DFT results

Calculations on the scandium zirconium telluride ScZrTe3 (space group C2/m) with r2SCAN+rVV10 yield a mean Bader basin volume (Sc) of 11.8 Å³, a mean Bader basin volume (Zr) of 15.6 Å³ and a mean Bader basin volume (Te) of 38.7 Å³.

Calculations on clinoferrosilite (FeSiO3) with r2SCAN+U yield a mean Bader basin volume (Fe) of 10.0 Å³, a mean Bader basin volume (Si) of 2.8 Å³ and a mean Bader basin volume (O) of 14.1 Å³.

Calculations on AgZnIn2 intermetallic (space group Amm2) with DFT-r2SCAN yield a mean Bader basin volume (Ag) of 20.9 Å³, a mean Bader basin volume (Zn) of 17.2 Å³ and a mean Bader basin volume (In) of 22.6 Å³.

Calculations on the silver chromium titanium selenide Ag3Cr2TiSe6 (space group C2/m) with DFT-r2SCAN yield a mean Bader basin volume (Ag) of 26.8 Å³, a mean Bader basin volume (Cr) of 10.5 Å³, a mean Bader basin volume (Ti) of 10.5 Å³ and a mean Bader basin volume (Se) of 27.2 Å³.

With r2SCAN+U, we obtain for the thallium iron iridium oxide TlFeIrO6 (space group P312) a mean Bader basin volume (Tl) of 16.0 Å³, a mean Bader basin volume (Fe) of 7.4 Å³, a mean Bader basin volume (Ir) of 10.7 Å³ and a mean Bader basin volume (O) of 12.4 Å³.

With DFT-r2SCAN, we obtain for the vanadium molybdenum antimonide V5MoSb2 (space group P-4m2) a mean Bader basin volume (V) of 11.8 Å³, a mean Bader basin volume (Mo) of 17.5 Å³ and a mean Bader basin volume (Sb) of 21.8 Å³.

With DFT-r2SCAN, we obtain for Na2InO2F (space group Pmmn) a mean Bader basin volume (Na) of 7.8 Å³, a mean Bader basin volume (In) of 12.1 Å³, a mean Bader basin volume (O) of 14.8 Å³ and a mean Bader basin volume (F) of 16.2 Å³.

With r2SCAN+rVV10, we obtain for the cesium chromium tin sulfide CsCrSnS4 (space group Pm) a mean Bader basin volume (Cs) of 36.6 Å³, a mean Bader basin volume (Cr) of 9.9 Å³, a mean Bader basin volume (Sn) of 14.3 Å³ and a mean Bader basin volume (S) of 28.3 Å³.

With r2SCAN+rVV10, we obtain for the cesium actinium telluride CsAcTe4 (space group P4/nbm) a mean Bader basin volume (Cs) of 41.2 Å³, a mean Bader basin volume (Ac) of 26.6 Å³ and a mean Bader basin volume (Te) of 43.5 Å³.

With DFT-r2SCAN, we obtain for the lanthanum ruthenium aluminum silicide La3RuAl3Si2 (space group P-62m) a mean Bader basin volume (La) of 22.2 Å³, a mean Bader basin volume (Ru) of 29.9 Å³, a mean Bader basin volume (Al) of 14.7 Å³ and a mean Bader basin volume (Si) of 29.1 Å³.

With r2SCAN+U, we obtain for Sr2Mn(CO3)F5 (space group P2_1/c) a mean Bader basin volume (Sr) of 16.7 Å³, a mean Bader basin volume (Mn) of 7.6 Å³, a mean Bader basin volume (C) of 3.2 Å³, a mean Bader basin volume (O) of 15.0 Å³ and a mean Bader basin volume (F) of 14.4 Å³.

Calculations on the iron titanium oxide Fe2TiO5 (space group C2/c) with r2SCAN+U yield a mean Bader basin volume (Fe) of 7.8 Å³, a mean Bader basin volume (Ti) of 6.8 Å³ and a mean Bader basin volume (O) of 12.3 Å³.

With DFT-r2SCAN, we obtain for Ca2Pt (space group P-62m) a mean Bader basin volume (Ca) of 15.6 Å³ and a mean Bader basin volume (Pt) of 45.9 Å³.

Calculations on Mg2PbBi2 intermetallic (space group P-3m1) with r2SCAN+rVV10 yield a mean Bader basin volume (Mg) of 8.7 Å³, a mean Bader basin volume (Pb) of 29.9 Å³ and a mean Bader basin volume (Bi) of 53.1 Å³.

With r2SCAN+rVV10, we obtain for the cesium rubidium lead selenide CsRbPbSe2 (space group C2/m) a mean Bader basin volume (Cs) of 40.9 Å³, a mean Bader basin volume (Rb) of 30.4 Å³, a mean Bader basin volume (Pb) of 35.1 Å³ and a mean Bader basin volume (Se) of 45.5 Å³.

With DFT-r2SCAN, we obtain for the calcium rhodium silicide Ca2Rh12Si7 (space group P-6) a mean Bader basin volume (Ca) of 12.3 Å³, a mean Bader basin volume (Rh) of 17.3 Å³ and a mean Bader basin volume (Si) of 10.9 Å³.

With DFT-r2SCAN, we obtain for Pd2AuSn4 intermetallic (space group R-3m) a mean Bader basin volume (Pd) of 20.2 Å³, a mean Bader basin volume (Au) of 24.4 Å³ and a mean Bader basin volume (Sn) of 22.3 Å³.

With r2SCAN+rVV10, we obtain for the yttrium aluminum telluride Y2AlTe (space group Cmcm) a mean Bader basin volume (Y) of 18.1 Å³, a mean Bader basin volume (Al) of 32.1 Å³ and a mean Bader basin volume (Te) of 39.7 Å³.

With DFT-r2SCAN, we obtain for Sc4NS2 (space group Cmmm) a mean Bader basin volume (Sc) of 14.0 Å³, a mean Bader basin volume (N) of 16.3 Å³ and a mean Bader basin volume (S) of 26.1 Å³.

Calculations on the palladium zinc arsenide Pd8Zn3As2 (space group Cmmm) with DFT-r2SCAN yield a mean Bader basin volume (Pd) of 17.3 Å³, a mean Bader basin volume (Zn) of 11.6 Å³ and a mean Bader basin volume (As) of 15.1 Å³.

With DFT-r2SCAN, we obtain for Mg4RhCu3 (space group P4/mmm) a mean Bader basin volume (Mg) of 5.6 Å³, a mean Bader basin volume (Rh) of 29.2 Å³ and a mean Bader basin volume (Cu) of 22.9 Å³.

With DFT-r2SCAN, we obtain for Ti6TaIn3 intermetallic (space group P2_1/m) a mean Bader basin volume (Ti) of 13.8 Å³, a mean Bader basin volume (Ta) of 25.0 Å³ and a mean Bader basin volume (In) of 25.8 Å³.

Calculations on ordered Hf0.5Ti0.5I3 (space group C2/m) with r2SCAN+U+rVV10 yield a mean Bader basin volume (Hf) of 14.0 Å³, a mean Bader basin volume (Ti) of 12.8 Å³ and a mean Bader basin volume (I) of 46.2 Å³.

Calculations on the iron germanide Fe2Ge3 (space group R-3c) with DFT-r2SCAN yield a mean Bader basin volume (Fe) of 12.2 Å³ and a mean Bader basin volume (Ge) of 17.8 Å³.

With r2SCAN+U, we obtain for the bismuth nickel tantalum oxide BiNiTaO6 (space group P4_2nm) a mean Bader basin volume (Bi) of 12.4 Å³, a mean Bader basin volume (Ni) of 9.0 Å³, a mean Bader basin volume (Ta) of 9.1 Å³ and a mean Bader basin volume (O) of 12.9 Å³.

Calculations on PbHgTi2O6 (space group C2/c) with DFT-r2SCAN yield a mean Bader basin volume (Pb) of 22.5 Å³, a mean Bader basin volume (Hg) of 22.7 Å³, a mean Bader basin volume (Ti) of 7.9 Å³ and a mean Bader basin volume (O) of 15.6 Å³.

With r2SCAN+rVV10, we obtain for AgPtH2Cl8 (space group C2/m) a mean Bader basin volume (Ag) of 16.9 Å³, a mean Bader basin volume (Pt) of 14.2 Å³, a mean Bader basin volume (H) of 3.3 Å³ and a mean Bader basin volume (Cl) of 28.1 Å³.

Calculations on TlSr2TaO6 (space group P21/c) with DFT-r2SCAN yield a mean Bader basin volume (Tl) of 15.0 Å³, a mean Bader basin volume (Sr) of 16.3 Å³, a mean Bader basin volume (Ta) of 8.9 Å³ and a mean Bader basin volume (O) of 13.9 Å³.

With DFT-r2SCAN, we obtain for Na4Pd3RhO8 (space group C2/m) a mean Bader basin volume (Na) of 8.0 Å³, a mean Bader basin volume (Pd) of 15.3 Å³, a mean Bader basin volume (Rh) of 11.0 Å³ and a mean Bader basin volume (O) of 12.5 Å³.

With r2SCAN+U, we obtain for Ti2V2O7 (space group C2/m) a mean Bader basin volume (Ti) of 7.5 Å³, a mean Bader basin volume (V) of 8.7 Å³ and a mean Bader basin volume (O) of 14.4 Å³.

Calculations on the lanthanum platinum copper silicide La2Pt4CuSi3 (space group P-4m2) with DFT-r2SCAN yield a mean Bader basin volume (La) of 20.0 Å³, a mean Bader basin volume (Pt) of 23.1 Å³, a mean Bader basin volume (Cu) of 12.5 Å³ and a mean Bader basin volume (Si) of 12.7 Å³.

With DFT-r2SCAN, we obtain for NaAgS2O3·H2O (space group Pc) a mean Bader basin volume (Na) of 8.4 Å³, a mean Bader basin volume (Ag) of 24.0 Å³, a mean Bader basin volume (H) of 2.1 Å³, a mean Bader basin volume (S) of 15.1 Å³ and a mean Bader basin volume (O) of 17.2 Å³.